amorphous InGaZnO4 (cooled at 3 K/ps), In atom (with a share of the trapped electrons; neighbours O at 2.13, 2.16, 2.20 and 2.32 Å; nearest metal Ga at 3.11 Å; 1.41 Å from the defect) at an O vacancy (charge 0; the missing O was bonded to 3 In and 1 Zn; nearest metals In at 1.4 Å, In at 2.0 Å, In at 2.7 Å, Zn at 2.7 Å and Ga at 3.1 Å)
functional: r2SCAN ΔSCF
remark: not checked against measurements; a learned potential made the glass; it may ionize in a larger cell
In 3d core-level shift (CLS) from the mean In binding energy in the pristine film: -0.81 eV

a free-standing (100) film of 6 cation layers cut from θ (C2/m) Al2O3, indexed on a 11.8 × 2.9 × 5.6 Å cell, 2×1 cell, with 2 NH3 taken up on each face per 33 Å² cell
functional: one-shot HSE06 on r2SCAN+rVV10 orbitals and geometries
remark: this method missed its lab check; some molecules are loosely bound and turn easily; sensitive to the arrangement of H; the k-mesh can miss a band edge
bulk-referenced ionization potential (average of the two surfaces): 5.81 eV

acid hydrolysis of the Si–C bond in the low-k organosilicate cluster model Si(OH)F2-CH3 by aqueous H3O⁺, 3 additional explicit water molecules, 1 M etchant, associative mechanism
functional: DLPNO-CCSD(T)/CBS//B3LYP-D4 plus ωB97M-V/SMD solvation
remark: this method missed its lab check; in ωB97M-V/SMD it lies below a neighboring minimum, so is no barrier from that side; probably too high, as the hydronium must stay beside the bond
G(TS1) − G(separated reactants) for Si–O bond formation with H transfer at 25 °C: 73.2 kJ mol⁻¹

bare AlN (10-10) substrate, surface Al atom (bonded to 3 N, and to O of the adsorbate; 0.1 Å below the adsorbate-free surface's top heavy atom) beside intact adsorbed EtOH, adsorbed at an areal density of 1.08/nm²
functional: HSE06 ΔSCF on r2SCAN+rVV10 geometries
remark: its lab check passed, but had no case like this; at best metastable, as a reacted form is lower
Al 2p3/2 core-level shift with respect to the substrate line: 0.66 eV

B19 WIr
functional: r2SCAN+SOC
remark: not checked against measurements
ballistic-limit conductance per cross-sectional area, current crossing the (001) plane: 0.741 ×10¹⁵ S/m²
ballistic-limit conductance per cross-sectional area, current crossing the (100) plane: 0.829 ×10¹⁵ S/m²
ballistic-limit conductance per cross-sectional area, current crossing the (010) plane: 0.933 ×10¹⁵ S/m²
ballistic-limit conductance per cross-sectional area, current crossing the (110) plane: 0.956 ×10¹⁵ S/m²
ballistic-limit conductance per cross-sectional area, current crossing the (101) plane: 0.831 ×10¹⁵ S/m²
ballistic-limit conductance per cross-sectional area, current crossing the (011) plane: 0.924 ×10¹⁵ S/m²

NiCp2 adsorbed on bare TiN(100), 0.86 intact molecules per nm²
functional: vdW-DF2
remark: at best metastable, as a reacted form is lower in r2SCAN+rVV10
d_min(C_ads-Ti_surf): 2.75 angstrom

perovskite SrTiO3 with 4 Sr replaced by Ca in a supercell of 8 formula units, one quasi-random cell, (001) film at +1% biaxial strain, space group Pm
functional: r2SCAN+rVV10
remark: not checked against measurements; the perovskite cell's tilts and polarity may come from its cation order; for one orientation of the dopants
strain energy relative to the unstrained cell: 8.3 meV per formula unit

fluorine–antimony neutral-atom pair in isolation, lowest-energy state found, with respect to the isolated atoms
functional: scalar-relativistic CCSD(T)
remark: not checked against measurements
pair potential V(r) at r = 0.2 Å: 8435.9 eV
pair potential V(r) at r = 0.25 Å: 5192.9 eV
pair potential V(r) at r = 0.3 Å: 3417.0 eV
pair potential V(r) at r = 0.35 Å: 2381.1 eV
pair potential V(r) at r = 0.4 Å: 1716.3 eV
pair potential V(r) at r = 0.45 Å: 1249.5 eV

an adlayer of atomic Al on W(110), 1.14 nm² cell
functional: rev-vdW-DF2
Φ at 12.3 adsorbates per nm²: 4.48 eV
average Bader charge per adsorbate at a coverage of 12.3 nm⁻²: 0.38 e
Φ at 14.1 adsorbates per nm²: 4.62 eV
average Bader charge per adsorbate at a coverage of 14.1 nm⁻²: 0.32 e

reaction CH2C* → CH2* + C* on Ni/Si-terminated NiSi(010) (axes b < a < c)
functional: optB88-vdW//rev-vdW-DF2
remark: not checked against measurements
reaction energy at infinite separation of the adsorbed species: 0.28 eV

zinc-blende SiGe (space group F-43m), vacancy of Ge, an ordered alloy, net spin 0 μB at charge 0 and 1 μB at charge -1
functional: hybrid DFT (HSE06)
remark: the same atoms are lower as another defect; the spin is unsure; such values missed their lab check
relaxation energy in charge state 0, from the equilibrium geometry of charge state -1: 0.16 eV
Huang-Rhys parameter for charge state 0, from the relaxed geometry of charge state -1: 14
effective phonon frequency ħΩ for charge state 0 in the 0/-1 configuration coordinate diagram: 11 meV
relaxation energy in charge state -1, from the equilibrium geometry of charge state 0: 0.20 eV
Huang-Rhys parameter for charge state -1, from the relaxed geometry of charge state 0: 17
effective phonon frequency ħΩ for charge state -1 in the 0/-1 configuration coordinate diagram: 12 meV

a-HfO2 with a surface OH coverage of 6.7 per nm², reaction O-H* + TiCl4 → O-TiCl3* + HCl, lateral cell area 1.19 nm², under 10 Pa of gas
functional: transition-state theory on HSE06-D3(BJ)//r2SCAN+rVV10
remark: r2SCAN+rVV10 missed its lab check on sticking probabilities; one patch of a glass that a learned potential made
log10(k_rev/s⁻¹) at 250 °C: 7.9
base-10 logarithm of the reactive sticking coefficient, 250 °C: 0.0

nickel–germanium neutral-atom pair in isolation, lowest-lying electronic state obtained
functional: scalar-relativistic r2SCAN
E(HOMO) at a distance of 0.6 Å: -4.86 eV
E(HOMO) at a distance of 0.7 Å: -5.63 eV
E(HOMO) at a distance of 0.8 Å: -5.78 eV
E(HOMO) at a distance of 0.9 Å: -5.08 eV
E(HOMO) at a distance of 1 Å: -5.05 eV
E(HOMO) at a distance of 1.1 Å: -4.57 eV

bare Ru(0001) versus methylated amorphous SiO2 (a model of SiOCH), with 2.8 Si-CH3 and 1.4 OH per nm², initial uptake of bis(ethylcyclopentadienyl)ruthenium after the inhibitor (dimethylamino)trimethylsilane (100 Pa; a layer with a one-molecule gap in each cell wherever it stays, which leaves SiOCH with none), precursor at 10 Pa
functional: transition-state theory on r2SCAN+rVV10 (no better than guessing on published processes)
remark: this method missed its lab check on sticking probabilities; first steps on ideal surfaces, not a film's selectivity; one patch of a glass that a learned potential made; the limits are for a further step that takes 1 s or no time; the slab may have a lower form; this approach missed its lab check on selectivity; uptake on Ru(0001) may be too high; uptake on SiOCH may be too high
lower bound on log10(r_uptake on Ru(0001) / r_uptake on SiOCH) at 150 °C: 18.8
upper limit of the common logarithm of the uptake rate on Ru(0001) divided by that on SiOCH, 150 °C: 22.8

CHCHCHCHCHC adsorbed on Si-terminated C49-TiSi2(021) (axes a < c < b)
functional: RPBE//rev-vdW-DF2
remark: the same calculation in rev-vdW-DF2 missed its lab check
formation energy with CH4(g) and H2(g) as reference states: 8.29 eV

Pt(CO)* fragmentation yielding Pt* and CO* on PtSi(011) with Si as the terminating layer (crystal axes b < a < c)
functional: rev-vdW-DF2
stretched Pt-C bond length in the TS geometry (bond breaking): 2.82 angstrom
transition-state imaginary-mode wavenumber with immobile slab atoms, sign dropped: 52 cm⁻¹
net Bader charge of the adsorbate at the transition state: -1.20 e
ZPVE correction to the forward barrier height: -0.04 eV

Si(100)-(2×1), with one H on each dimer atom, etch step (*Si)2(*SiH)GeH + H2O2(g) → (*Si)(*SiH)GeH(OH) + *Si(OH) (H2O2 breaking the Ge-Si back bond; Ge in place of the reacting Si atom), 1.18 nm² cell
functional: r2SCAN+rVV10
zero-point correction to the adsorption energy before reaction: 0.04 eV
zero-point energy correction to the reaction energy, from separated reactants to product: 0.05 eV

clean Ru(0001) vs. amorphous InGaZnO4 with 6.9 OH/nm², initial uptake of tricarbonyl(trimethylenemethane)ruthenium after the inhibitor (dimethylamino)trimethylsilane (100 Pa; a layer with a one-molecule gap in each cell wherever it stays), precursor gas at 10 Pa
functional: transition-state theory on optB88-vdW//r2SCAN+rVV10 (no better than guessing on published processes)
remark: r2SCAN+rVV10 missed its lab check on sticking probabilities; first steps on ideal surfaces, not a film's selectivity; one patch of a glass that a learned potential made; the limits are for a further step that takes 1 s or no time; the slab has a lower form; this approach missed its lab check on selectivity; uptake on InGaZnO4 is rough; uptake on Ru(0001) may be too high
lower bound on log10(r_uptake on Ru(0001) / r_uptake on InGaZnO4) at 150 °C: 19.8
lower bound on log10(r_uptake on Ru(0001) / r_uptake on InGaZnO4) at 250 °C: 16.9
lower bound on log10(r_uptake on Ru(0001) / r_uptake on InGaZnO4) at 350 °C: 14.9
upper limit of the common logarithm of the uptake rate on Ru(0001) divided by that on InGaZnO4, 150 °C: 25.2
upper limit of the common logarithm of the uptake rate on Ru(0001) divided by that on InGaZnO4, 250 °C: 21.2
upper limit of the common logarithm of the uptake rate on Ru(0001) divided by that on InGaZnO4, 350 °C: 18.5

amorphous GaZnO_x (Ga/Zn = 2/1), O atom (neighbours Ga at 1.82 Å (which has 3 O), Zn at 1.89 Å (4 O), Ga at 1.95 Å (5 O); 3.1 Å from the defect) at an O vacancy holding one H (charge 0; as H on metal; the missing O was bonded to 3 Ga; nearest metals Ga at 1.7 Å, Ga at 1.7 Å, Ga at 2.0 Å, Ga at 3.3 Å and Zn at 3.4 Å)
functional: HSE06 on r2SCAN geometries
remark: a learned potential made the glass; this form is never the stable one in HSE06
atomic s spin population ρs in the PAW sphere: 0.007 electrons
α minus β p-electron population in the atom's PAW sphere: 0.072 electrons

SiMe3F adsorbed on β-Si3N4(0001) with 6.0 NH2 and 6.0 NH per nm², 0.67 intact molecules per nm²
functional: r2SCAN+rVV10
minimum nonbonded H(ads)···H(surf) distance: 2.34 angstrom

ordered Ge0.25Si0.75 (space group P-4m2), cadmium at the silicon position, ordered alloy, host site 2g (neighbors: 2 × Si, 2 × Ge, ⟨d⟩ = 2.38 Å)
functional: G0W0 from r2SCAN + r2SCAN relaxation energies
remark: a charge may not be stable; not converged with the cell's size; not checked against measurements
E(−/2−) - E_VBM: 0.84 eV

RuAl (ruthenium monoaluminide) (space group Pm-3m), manganese diffusing by the vacancy mechanism, substituting for Al, as a complex with a vacant Al site
functional: RPBE on r2SCAN geometries
remark: not checked against measurements; the vacancy wasn't relaxed in its final electronic state
Eb(solute–vacancy), with Eb > 0 for attraction: -0.04 eV

cubic cadmium monosulfide (space group F-43m), magnesium at the cadmium position
functional: DD-RSH-CAM
nearest-neighbour Mg–S distance, charge state +2: 2.37 angstrom
off-centre displacement of the Mg atom at charge +2: 0.52 angstrom

diffusion of the W self-interstitial along the (114)[1-10] symmetric tilt grain boundary in C11b WSi2
functional: DFT (PBEsol)
remark: not checked against measurements; a path might leave an antisite behind
ΔEm ([1-10]): 2.27 eV
ΔEm ([22-1]): 2.48 eV
excess migration barrier over bulk for the easiest direction: 0.69 eV
migration barrier in the easiest direction minus the bulk's, plus the segregation energy: -5.18 eV